- CaC2-I (I4/mmm), +0.5% uniaxial strain along [110]: DFT (r2SCAN) ΔE vs. the undeformed cell 0.104 meV per atom, longitudinal stress in uniaxial tension (+) or compression (−) 0.526 GPa
- bcc tantalum metal, +3% biaxial strain in the (001) plane: DFT-PBE (remark: doubtful) ΔE vs. the undeformed cell 20.22 meV per atom
- trigonal Mg2SrN2 (P-3m1), +1.6% uniaxial strain along [11-20]: DFT-PBEsol ΔE vs. the undeformed cell 1.828 meV per atom, longitudinal stress in uniaxial tension (+) or compression (−) 2.610 GPa
- γ-zirconium monohydride, +1.5% shear strain between [001] and [100]: PET-OMat-S (machine-learned potential) ΔE vs. the undeformed cell 0.457 meV per atom, shear component of the stress tensor 0.684 GPa
- B2 CuPd (Pm-3m), -2.4% biaxial strain in the (001) plane: SevenNet-0 (machine-learned potential) ΔE vs. the undeformed cell -1.257 meV per atom, mean in-plane normal stress in the tension-positive convention 0.603 GPa
- tetragonal platinum monosulfide, -1.5% uniaxial strain along [001]: DFT-PBE ΔE vs. the undeformed cell 2.438 meV per atom, longitudinal stress in uniaxial tension (+) or compression (−) -2.727 GPa
- zinc-blende AlAs (F-43m), +4.5% uniaxial strain along [001], other dimensions held: DFT-PBEsol ΔE vs. the undeformed cell 15.16 meV per atom, longitudinal stress in uniaxial tension (+) or compression (−) 4.688 GPa
- low quartz (silicon dioxide), -0.5% biaxial strain in the (0001) plane: WC ΔE vs. the undeformed cell 0.148 meV per atom, mean in-plane normal stress in the tension-positive convention -0.392 GPa
- trigonal ordered Mg0.5Cd0.5S (P3m1), +3% uniaxial strain along [0001], other dimensions held: PET-OMAD-S+D3(BJ) (machine-learned potential) ΔE vs. the undeformed cell 5.732 meV per atom, longitudinal stress in uniaxial tension (+) or compression (−) 2.668 GPa
- rhombohedral sodium azide (R-3m), -1.6% biaxial strain in the (0001) plane: DFT (LDA) ΔE vs. the undeformed cell 0.965 meV per atom, mean in-plane normal stress in the tension-positive convention -0.746 GPa
- body-centered tetragonal indium, +2.4% uniaxial strain along [100], other dimensions held: DFT (r2SCAN) (remark: doubtful) ΔE vs. the undeformed cell 1.288 meV per atom
- rock-salt CaTe (Fm-3m), -3% biaxial strain in the (111) plane, other dimensions held: DFT-PBEsol ΔE vs. the undeformed cell 17.65 meV per atom, mean in-plane normal stress in the tension-positive convention -3.198 GPa
- L12 Ag3Mg (Pm-3m), -2.4% biaxial strain in the (001) plane, other dimensions held: WC (remark: doubtful) ΔE vs. the undeformed cell 12.66 meV per atom
- tetragonal strontium dicarbide, +1% uniaxial strain along [110]: DFT-PBE ΔE vs. the undeformed cell 0.409 meV per atom, longitudinal stress in uniaxial tension (+) or compression (−) 0.791 GPa
- zinc-blende boron phosphide (F-43m), -4.5% biaxial strain in the (111) plane: PET-MAD-S 1.6 (machine-learned potential) ΔE vs. the undeformed cell 73.73 meV per atom, mean in-plane normal stress in the tension-positive convention -24.39 GPa
- cuprite copper(I) oxide, +1% biaxial strain in the (001) plane, other dimensions held: rigid-ion Morse (force field) ΔE vs. the undeformed cell 1.715 meV per atom, mean in-plane normal stress in the tension-positive convention 2.059 GPa
- tetragonal beryllium sulphate (I-4), +2.4% biaxial strain in the (001) plane, other dimensions held: DFT (LDA) ΔE vs. the undeformed cell 1.227 meV per atom, mean in-plane normal stress in the tension-positive convention 1.314 GPa
- tetragonal HfSiC2 (P-4m2), +2% biaxial strain in the (001) plane, other dimensions held: DFT-PBEsol ΔE vs. the undeformed cell 11.45 meV per atom, mean in-plane normal stress in the tension-positive convention 7.120 GPa
- rhombohedral Ca2PI (R-3m), -2.4% biaxial strain in the (11-20) plane: PET-OMat-S+D3(BJ) (machine-learned potential) ΔE vs. the undeformed cell 8.396 meV per atom, mean in-plane normal stress in the tension-positive convention -2.062 GPa
- gallium(III) arsenide, +1.2% biaxial strain in the (001) plane: Tersoff (force field) ΔE vs. the undeformed cell 2.649 meV per atom, mean in-plane normal stress in the tension-positive convention 1.538 GPa
- rhombohedral ordered In0.5Ga0.5N (R3m), -0.5% uniaxial strain along [0001]: GFN1-xTB (tight binding) ΔE vs. the undeformed cell 0.165 meV per atom, longitudinal stress in uniaxial tension (+) or compression (−) -0.691 GPa
- gallium(III) nitride, -3% uniaxial strain along [0001], other dimensions held: DFT (LDA) ΔE vs. the undeformed cell 12.82 meV per atom, longitudinal stress in uniaxial tension (+) or compression (−) -12.40 GPa
- rhombohedral sodium indate (R-3m), +3.6% biaxial strain in the (0001) plane: AM05 ΔE vs. the undeformed cell 24.41 meV per atom, mean in-plane normal stress in the tension-positive convention 8.422 GPa
- L11 CuPt, +3% uniaxial strain along [0001]: SevenNet-0 (machine-learned potential) ΔE vs. the undeformed cell 8.473 meV per atom, longitudinal stress in uniaxial tension (+) or compression (−) 6.109 GPa